Calculations on the reaction CH2N* → HCN* + H* on Sc/Si-terminated ScSi(010) (axes c < a < b) with r²SCAN+rVV10//rev-vdW-DF2 (remark: not checked against measurements) yield a reaction energy relative to isolated adsorbed species, without coadsorbate interactions of 0.18 eV. With hybrid DFT (HSE06), we obtain for B on Si's site next to C on Si's site in 4H-SiC (space group P63mc) (in its lowest form at each charge) (remark: the pair may not be bound; not checked against measurements) a relaxation volume in charge state -1 with the Fermi level at the valence band maximum of -16.1 Å^3, a defect relaxation volume in charge state -1 at E$_F$ = E$_{CBM}$ of -16.5 Å^3, a gradient of formation energy against tensile biaxial strain, (001) plane, charge -1, p-type limit (E$_F$ at VBM) of 461 meV/%, a lowest slope of formation energy vs. tensile strain among defect orientations, uniaxial stress along [100], charge -1, Fermi level at the valence band maximum of 181 meV/% and a strain coefficient of the formation energy (tension positive) for uniaxial loading along [100] with free lateral relaxation, most positive over orientations, charge -1, Fermi level at E$_V$ of 185 meV/%. With DFT (LDA), we obtain for perovskite CaTiO3 with 1 Ba for Ca and 1 Hf for Ti in 8 formula units (one quasi-random cell, stress-free, space group P1, pseudocubic axes a ≤ b ≤ c) (remark: not checked against measurements) an a of 3.808 Å, a cell parameter along the b axis of 3.837 Å, a unit-cell edge length c of 3.844 Å and a volume per f.u. of 56.18 Å^3. Calculations on a Hf atom occupying a Si lattice site paired with an interstitial Na atom in alpha-quartz SiO$_2$ (spin magnetic moments of 1 and 0 μB in charge states 0 and -1, respectively) with hybrid DFT (HSE06) (remark: one charge is never the lowest (negative U)) yield a mass-weighted displacement ΔQ between charge states 0 and -1 of 15.96 amu^½ Å and a largest atomic displacement between the 0 and -1 charge states of 1.47 Å.